compound & space group & system & method & remark & result \\
\hline
Al substitution for Si at the Si-terminated CoSi2(111) ∥ N-terminated wurtzite AlN(000-1) CSL interface & - & substituting on the most compressed Si site, one solute atom per 1.10 nm², matched at 9:13 surface cells, rotated by 13.9°, AlN strained by 0.7% and 0.7% & r2SCAN & not checked against measurements; an idealized interface, with no sites tried inside the AlN & segregation energy from a substitutional site in bulk CoSi2 (negative if bound) 0.02 eV \\
aluminum nitride AlN & - & Ca_Al–Ca_Al, charge +1, spin 3/2, about C1 symmetry, nucleus: Al with 4 N at 1.86 to 1.90 Å, 3.92 Å from the atom with the most spin & PBEsol on HSE06 geometries & the ground state is unsure; the isotropic part lacks core polarization & isotropic ²⁷Al hyperfine coupling a -6.42 MHz; axial ²⁷Al hyperfine coupling b (A∥ = a + 2b) 0.14 MHz \\
a-HfO2/a-Al2O3 interface with a nearby oxygen vacancy & - & 0.1 Å into the amorphous Al2O3 from interface 1, at a site bonded to 1 Al + 2 Hf & HSE06 & one site in one model; a metastable level; the glass itself may hold the carrier; this method missed its lab check & vertical level above valence band of amorphous HfO2 (charge 0 to -1) 5.64 eV; relaxation energy after the vertical transition (charge 0 to -1) 0.75 eV; vertical level above valence band of amorphous HfO2 (charge -1 to 0) 3.80 eV; relaxation energy after the vertical transition (charge -1 to 0) 1.08 eV; mass-weighted displacement ΔQ between the charge states (0/-1) 4.2 amu^½ Å \\
niobium nitride NbN & P-6m2 & In diffusing by the vacancy mechanism, on N's site, paired with a vacancy of N, rich limits set by the pure elements or spontaneous vacancies, ignoring other compounds & RPBE on r2SCAN geometries & the same calculation in r2SCAN missed its lab check; diffusion in real samples may be far faster & activation energy of diffusion with equilibrium vacancies (Nb-rich) 4.15 eV; activation energy of diffusion with equilibrium vacancies (N-rich) 6.06 eV \\
hydroxylated monoclinic ZrO2(-111) surface with a bridging OH density of 4.5 nm⁻² & - & reaction O-H* + ZrBr4 → O-ZrBr3* + HBr (first ligand exchange), 1.33 nm² cell & r2SCAN+rVV10 & not checked against measurements & adsorption energy before reaction (negative if bound) -3.12 eV; reaction energy (from the separated reactants to the separated products) -1.94 eV; reaction energy (from the separated reactants to the adsorbed products, before desorption) -2.66 eV; desorption energy of the gaseous product 0.73 eV \\
non-crystalline Ga-Zn oxide of metal composition Ga:Zn = 1:1 & - & O atom (bonded to 1 Ga and 2 Zn at 1.90 to 1.91 Å), defect-free, quenched sample 8 & HSE06 on r2SCAN geometries & such values missed their lab check; a learned potential made the glass & quadrupole coupling C_Q of ¹⁷O 4.52 MHz \\
AlH3(N(CH3)3) adsorbed on Al/Ni-terminated NiAl(110) precovered with 2.4 dmap per nm² & - & 1.64 nm² cell, dmap: 1-dimethylamino-2-propoxide & r2SCAN+rVV10//rev-vdW-DF2 & the same calculation in rev-vdW-DF2 missed its lab check on clean surfaces; the layer has a lower arrangement that the search missed; the clean surface's cell may differ in width & change in adsorption energy from the clean surface (positive if weaker) 0.26 eV \\
bare rutile SnO2(110) & - & ordered monolayer of the carboxylic acid C12H24O2 (R-COOH → RCOO* + H*, R = undecyl, H* on a surface anion), 3.11 molecules per nm², 2 per cell & rev-vdW-DF2 & this kind of calculation missed its lab check; sensitive to the slab's thickness; such tilts were far too large & mean tilt of the tails from the surface normal 56.5 degrees \\
β-Si3N4 & - & Mg_Si–Hf_Si, net spin 1 μB at charge +1 and 0 μB at charge 0, in a metastable form at charge 0 & HISS & from an extrapolated curve; such barriers missed their lab check, and real ones can be far lower & classical capture barrier from the configuration-coordinate curves (hole capture at charge 0) 0.02 eV; Marcus capture barrier (hole capture at charge 0) 0.03 eV \\
Sb2Te3 & - & Te primary knock-on atom (PKA), tetradymite structure, bonded to 3 Sb, 140-atom cell at 0 K, at r2SCAN+rVV10's lattice, kicked along [0.93 -1 0.07 -0.01], 36° from pointing at a bonded neighbour, on a line that passes 1.8 Å from the Sb atom 2.4 Å ahead, one trajectory after a recoil of 8.29 eV & PBEsol on r2SCAN geometries & not checked against measurements & energy stored in the relaxed damage 2.81 eV \\
H3O⁺-assisted aqueous hydrolysis of the Hf-O bond in the Hf silicate cluster Hf(OH)3-OSi(OH)3 & - & 3 further explicit waters, etchant at 1 mol/L, hydrolysis & PBE0-D3(BJ)/SMD//B3LYP-D4 & this method missed its lab check; the change with temperature is unreliable; the metal has fewer neighbors than in many solids, so may react far more easily than its film; the metal may hold too few waters; ωB97M-V's barriers on metals are below measured ones; forms with a further bridge, which can be much lower, were left out & log10 of the Eyring rate per bond in s⁻¹ (80 °C, 1 mol/L of etchant) 3.8; log10 of the Eyring rate per bond in s⁻¹ (160 °C, 1 mol/L of etchant) 5.2 \\
non-crystalline In-Ga oxide of metal composition In:Ga = 1:2 & - & In atom (bonded to 4 O and 1 H; to 5 O without the defect; 2.26 Å from the defect) at an O vacancy holding one H (charge +1; as H on metal; the missing O was bonded to 1 In and 3 Ga; nearest metals Ga at 1.9 Å, Ga at 1.9 Å, Ga at 2.2 Å, In at 2.3 Å and Ga at 3.4 Å) & LAK on r2SCAN geometries & such values missed their lab check, which had only other elements; a learned potential made the glass & quadrupole coupling C_Q of ¹¹⁵In 124 MHz \\
Ru(10-10) with 1.1 O/nm² on the terrace & - & etch step *Ru + *O → RuO(g) (the Ru is an adatom, and takes O from the terrace), 0.92 nm² cell & r2SCAN+rVV10 & a structure isn't fully relaxed; its electronic state is in doubt; r2SCAN+rVV10's magnetism here may be an artefact & Bader charge of the reacting O atom at the transition state -0.95 e \\
non-crystalline In-Zn oxide of metal composition In:Zn = 1:2 & - & O atom (bonded to 2 In and 2 Zn; 3.35 Å from the defect) at an O vacancy holding one H (charge +1; as H on metal; the missing O was bonded to 2 In and 2 Zn; nearest metals Zn at 1.9 Å, In at 2.0 Å, Zn at 2.3 Å, In at 2.4 Å and Zn at 3.3 Å) & r2SCAN & such values missed their lab check; a learned potential made the glass & quadrupole coupling C_Q of ¹⁷O -0.95 MHz; field-gradient asymmetry η 0.63 \\
4H-SiC & P63mc & Al on Si's site next to Sc on Si's site, in its lowest form at each charge & r2SCAN & the spin is unsure; not checked against measurements & lowest principal value of the elastic dipole (positive if it expands the crystal) (charge 0) 14.1 eV; middle principal value of the elastic dipole (positive if it expands the crystal) (charge 0) 16.8 eV; highest principal value of the elastic dipole (positive if it expands the crystal) (charge 0) 22.5 eV \\
fluorinated monoclinic HfO2(001), with 7.6 bridging F per nm² & - & surface Hf atom (bonded to 4 O and 2 F, and to N of the adsorbate; 1.0 Å below the adsorbate-free surface's top heavy atom) beside intact adsorbed aniline, coverage 0.95 per nm² & r2SCAN on r2SCAN+rVV10 geometries & one of several forms of this termination; the surface is metastable, as it has a lower form & Bader charge of Hf (ground state) 2.64 e; Bader charge of Hf (with the core hole, counting its charge) 2.79 e \\
ordinary Ge-Ge bond near the interface between GeO2 and Ge(001) (model 2) & - & 0.0 Å into the Ge from interface 1, total charge 0, reaction: Ge-Ge + H2O → Ge-OH + H-Ge & r2SCAN+rVV10 + transition-state theory with a kT/h prefactor & one path at one site in one model; the bonds that change differ from those named; not checked against measurements & log10 of the zero-point-corrected forward rate per second (at 125 °C) -7.2; log10 of the zero-point-corrected forward rate per second (at 400 °C) 1.3; log10 of the zero-point-corrected reverse rate per second (at 125 °C) 1.0; log10 of the zero-point-corrected reverse rate per second (at 400 °C) 6.1 \\
a-In–Ga–Zn–O with cation ratio In:Ga:Zn = 1:2:1 & - & Zn atom (bonded to 4 O; 3.11 Å from the defect) at interstitial H (charge -1; as a hydroxyl; nearest metals Ga at 2.5 Å, In at 2.7 Å, In at 3.0 Å, Ga at 3.1 Å and Zn at 3.1 Å) & r2SCAN & not checked against measurements; a learned potential made the glass; it may ionize in a larger cell; metals trap two of the electrons, and in HSE06 such forms are almost never as stable as charge +1; without the cell's charged background, about 0.2 eV higher per unit of positive charge; with the core hole its sign may differ & initial-state Zn 1s binding-energy shift (relative to its element's mean in the defect-free film) -0.08 eV; initial-state Zn 1s binding-energy shift (relative to the same atom without the defect) 0.01 eV \\
polar orthorhombic (Pca21) HfO2 with Gd on 6.25% of the cation sites and compensating vacancies on 1.56% of the O sites & - & (001) film at -3% biaxial strain, one quasi-random Hf30Gd2O63 cell, uniform polarization reversal with the polar and spacer layers swapping roles & r2SCAN+rVV10 & this method missed its lab check; real films switch at far lower fields & intrinsic coercive field from the path's steepest slope (forward) 15.8 MV/cm; intrinsic coercive field from the path's steepest slope (backward) 10.9 MV/cm \\
SiO2 α-quartz (0001) with 9.7 geminal Si–OH per nm², following replacement of 9.7 OH per nm² with Cl & - & one impact of a neutral 25 eV Ar atom, incident along the normal, aimed at a point 0.1 Å from the highest Si atom, on a line that passes 1.31 Å from Cl 1.5 Å above the top and 0.10 Å from Si at the top, slab at 0 K, at the moment of the greatest force on the projectile & PBEsol on r2SCAN geometries & not checked against measurements; one trajectory, not a mean & potential energy (relative to the slab at rest and the projectile far away) 7.05 eV \\
ALD surface step Ti(CH3CH(CH3)O)* → Ti* + CH3CH(CH3)O* on the Si/Ti-terminated Ti5Si3(0001) slab & - & - & r2SCAN+rVV10//rev-vdW-DF2 & the same calculation in rev-vdW-DF2 missed its lab check; run without spin, with rev-vdW-DF2's change with spin added; the program warned about an electronic state & activation barrier from the adsorbed reactant 0.72 eV \\
2H-MoS2 & P63/mmc & O on S's site next to interstitial H, 2H polytype, at the measured lattice, charge 0, Cs symmetry, atom: the defect's H, with 1 O as neighbours & r2SCAN & - & on-site force constant (stiffest axis, with all other atoms held) 43.9 eV/Å²; on-site force constant (middle axis, with all other atoms held) 2.14 eV/Å²; on-site force constant (softest axis, with all other atoms held) 1.39 eV/Å²; harmonic zero-point energy with H less that with D 84 meV \\
indium aluminum arsenide In3AlAs4 & P-43m & Au_Al, an ordered alloy & r2SCAN+rVV10 with HSE06 band edges & spin-orbit coupling matters here, and is left out; less sure for a partly filled d or f shell; a lower state may be missing & transition level above valence band (0/-1) 0.52 eV; transition level below conduction band (0/-1) 0.52 eV \\
gallium aluminum phosphide GaAl3P4 & P-43m & Ir_Ga, an ordered alloy & HSE06 & - & emission width at 300 K (electron capture at charge +1) 0.28 eV \\